DFT results

orthorhombic Fe2ZrGa (No. 51) was studied in r²SCAN, where its states at the Fermi level per eV per atom of its element (Fe 3d) equals 0.53, its states at the Fermi level per eV per atom of its element (Zr 4d) equals 0.70, its states at the Fermi level per eV per atom of its element (Ga 4s) equals 0.036 and its states at the Fermi level per eV per atom of its element (Ga 4p) equals 0.26.
rhombohedral Sr3Os2O9 (No. 166) was studied in r²SCAN, where its states at the Fermi level per eV per atom of its element (Sr 4d) equals 0.050, its states at the Fermi level per eV per atom of its element (Os 5d) equals 1.34 and its states at the Fermi level per eV per atom of its element (O 2p) equals 0.32.
Within r²SCAN, monoclinic La4Ni2Ag3 (No. 10) is found to have a states at the Fermi level per eV per atom of its element (La 5d) of 1.06, a states at the Fermi level per eV per atom of its element (La 4f) of 0.11, a states at the Fermi level per eV per atom of its element (Ni 3d) of 0.35 and a states at the Fermi level per eV per atom of its element (Ag 4d) of 0.055.
VNi6Al (P4/mmm) was studied in r²SCAN, where its states at the Fermi level per eV per atom of its element (V 3d) equals 0.17, its states at the Fermi level per eV per atom of its element (Ni 3d) equals 0.13 and its states at the Fermi level per eV per atom of its element (Al 3p) equals 0.15.